First-principles data

1. wurtzite GaN (space group P63mc), Ga on N's site, charge 0, spin 1, about C3v symmetry, nucleus: Ga with 4 Ga at 2.22 to 2.31 Å, part of the defect and with the most spin: hybrid DFT (HSE06) ⁶⁹Ga quadrupolar coupling constant CQ -86.4 MHz, η 0.00, Voronoi spin population of the atom 0.689 electrons, integrated s spin density inside the atomic PAW sphere 0.002 electrons, integrated p spin density inside the atomic PAW sphere 0.479 electrons, d contribution to the site's PAW-sphere spin magnetisation 0.008 electrons
2. β-Ga2O3 (space group C2/m), oxygen interstitial, charge +1, spin 1/2, about C1 symmetry, nucleus: Ga with 6 O at 1.92 to 2.06 Å, 2.94 Å from the atom with the most spin: r2SCAN on HSE06 geometries ⁶⁹Ga quadrupolar coupling constant CQ -10.9 MHz, Voronoi spin population of the atom -0.003 electrons